{"formula": "BaGeS2", "sg": "Pm", "xc": "DFT (PBEsol)", "mean electron mass [electron masses]": 0.72}
{"formula": "Cs3K3BrCl2I3", "sg": "Cm", "xc": "DFT (PBEsol)", "mean electron mass [electron masses]": 0.36}
{"formula": "SrMgBiH", "sg": "P4/nmm", "xc": "DFT (r2SCAN)", "mean electron mass [electron masses]": 0.34}
{"formula": "InSbO3", "sg": "R3m", "xc": "MS-B86bl", "mean electron mass [electron masses]": 0.42}
{"formula": "In4Te2SeS", "sg": "R3m", "xc": "r2SCAN+rVV10", "mean electron mass [electron masses]": 0.11}
{"formula": "CsYIn2I4Br2", "sg": "P1", "xc": "DFT (PBEsol)", "mean electron mass [electron masses]": 1.66}
{"formula": "Cs2Au2HfSe3S", "sg": "P1", "xc": "OFR2", "mean electron mass [electron masses]": 0.27}
{"formula": "RbAgPtF6", "sg": "P312", "xc": "DFT-LDA", "remark": "doubtful", "mean electron mass [electron masses]": 4.75}
{"formula": "NaAg2Cl3", "sg": "Immm", "xc": "DFT-LDA", "mean electron mass [electron masses]": 0.31}
{"formula": "CsLiHfF6", "sg": "P312", "xc": "DFT (PBEsol)", "mean electron mass [electron masses]": 0.58}
{"formula": "ordered Ba0.25Ca0.75Se", "sg": "P4/mmm", "xc": "DFT-LDA", "mean electron mass [electron masses]": 0.36}
{"formula": "Al6GaSb3As4", "sg": "R3m", "xc": "DFT (r2SCAN)", "mean electron mass [electron masses]": 0.10}
{"formula": "SrSnN2", "sg": "I-42d", "xc": "rev-vdW-DF2", "mean electron mass [electron masses]": 0.23}
{"formula": "ordered ZnS0.2Se0.8", "sg": "I-4", "xc": "DFT (r2SCAN)", "mean electron mass [electron masses]": 0.14}
{"formula": "AlIn3O4F4", "sg": "P3m1", "xc": "DFT-LDA", "mean electron mass [electron masses]": 0.31}
{"formula": "PbCaS2", "sg": "R-3m", "xc": "LDA (VWN)", "mean electron mass [electron masses]": 0.25}
{"formula": "Li2Na2HfTe4", "sg": "C222", "xc": "DFT (PBEsol)", "remark": "doubtful", "mean electron mass [electron masses]": 1.31}
{"formula": "AlSbSiS", "sg": "P3m1", "xc": "GAM", "remark": "doubtful", "mean electron mass [electron masses]": 0.28}
{"formula": "SrCa4CdS6", "sg": "C2/m", "xc": "DFT (PBEsol)", "remark": "doubtful", "mean electron mass [electron masses]": 0.45}
{"formula": "MgZnGeO4", "sg": "Imma", "xc": "r2SCAN+D3(BJ)-ATM", "mean electron mass [electron masses]": 0.30}
{"formula": "Ga3AlSb2As2", "sg": "Amm2", "xc": "mBEEF", "mean electron mass [electron masses]": 0.04}
{"formula": "PbMnBr2I2", "sg": "C2/m", "xc": "rVV10", "remark": "doubtful", "mean electron mass [electron masses]": 1.43}
{"formula": "K2ZnGeO4", "sg": "I-4", "xc": "r2SCAN+D3(BJ)", "mean electron mass [electron masses]": 0.40}
{"formula": "Ag2RhO2F", "sg": "P-3m1", "xc": "r2SCAN+D3(BJ)", "mean electron mass [electron masses]": 1.30}